{"formula": "ScBN2", "sg": "R3m", "xc": "PET-OMAD-S (machine-learned potential)", "E_f [eV/atom]": -0.80}
{"formula": "ZnSn2GeO4", "sg": "Cm", "case": "biaxially strained by -1.2% in the (100) plane", "xc": "HSE06@PBE", "calculated min. direct gap [eV]": 2.667}
{"formula": "MnRhIn2 intermetallic", "sg": "Fm-3m", "case": "P = 3 GPa", "xc": "DFT-LDA", "electronic DOS in a window of about ±0.2 eV centered on the Fermi energy [states/eV per atom]": 0.932, "Fermi-surface average of vF [10⁵ m/s]": 3.244, "DOS spin polarization near EF [%]": -47.71, "maximum spin magnetic moment on a single atom [μ_B]": 3.232}
{"formula": "In2Ga2Se3Te", "sg": "Fmm2", "xc": "GGA-PBEsol", "average volume per atom [A^3/atom]": 25.6}